Calculated properties

We ran PET-MAD-S 1.6 (machine-learned potential) on Sn4SiCGe4 (space group P1) and found that its longitudinal sound speed in the polycrystalline material is 4.652 km s⁻¹, its transverse sound velocity vt of the polycrystalline aggregate is 2.669 km s⁻¹ and its Debye temperature ΘD from the average sound velocity is 306.2 K. We ran DFT (PBEsol) on Pd3Fe (space group I4/mmm) and found that its longitudinal sound speed in the polycrystalline material is 5.159 km s⁻¹, its transverse sound velocity vt of the polycrystalline aggregate is 2.558 km s⁻¹ and its Debye temperature ΘD from the average sound velocity is 354.6 K. We ran PET-OMat-S (machine-learned potential) on body-centered cubic V and found that its longitudinal sound speed in the polycrystalline material is 5.372 km s⁻¹, its transverse sound velocity vt of the polycrystalline aggregate is 1.371 km s⁻¹ and its Debye temperature ΘD from the average sound velocity is 196.0 K. When V (Im-3m) is measured, the longitudinal speed of sound is 6023 m/s (293 K), the transverse speed of sound is 2774 m/s (293 K) and the Debye temperature is 383 K (A2). When Y3ScAl4O12 (space group Pm) is calculated with DFT (PBEsol), the longitudinal sound speed in the polycrystalline material is 8.444 km s⁻¹, the transverse sound velocity vt of the polycrystalline aggregate is 4.800 km s⁻¹ and the Debye temperature ΘD from the average sound velocity is 738.9 K.